Calculated properties

According to BEEF-vdW on rev-vdW-DF2 geometries, an ordered monolayer of the thiol C11H24OS (R-SH → RS* + ½ H2, R = 11-hydroxyundecyl) on bare Ta(110) (remark: this kind of calculation missed its lab check) has a packing density with the lowest energy per molecule among 3.72, 4.35 and 5.21 of 4.35 molecules/nm². According to optB88-vdW on rev-vdW-DF2 geometries, an ordered monolayer of the carboxylic acid C11H5F17O2 (R-COOH → RCOO* + H*, R = 1H,1H,2H,2H-perfluorodecyl, H* on a surface anion) on unpassivated (0001) face of hexagonal La2O3 (remark: this kind of calculation missed its lab check; at one density or more, includes a rearrangement of the surface) has a packing density with the lowest energy per molecule among 2.49, 2.99 and 3.74 of 3.74 molecules/nm². According to optB88-vdW on rev-vdW-DF2 geometries, an ordered monolayer of the carboxylic acid C13H10O2 (R-COOH → RCOO* + ½ H2, R = biphenyl-4-yl) on bare (111)-oriented rhodium surface (remark: this kind of calculation missed its lab check) has a packing density with the lowest energy per molecule among 3.22, 4.02 and 4.6 of 4.60 molecules/nm². According to rev-vdW-DF2, an ordered monolayer of the phosphonic acid C11H26NO3P (R-PO(OH)2 → RPO3H* + ½ H2, R = 11-aminoundecyl) on bare (111)-oriented gold surface (remark: this kind of calculation missed its lab check; without the herringbone reconstruction) has a packing density with the lowest energy per molecule among 3.43, 3.92 and 4.58 of 4.58 molecules/nm².